formula	space group	functional	calculated bandgap energy [eV]
orthorhombic MgGa₂SnN₄	Pmm2	HSE	1.73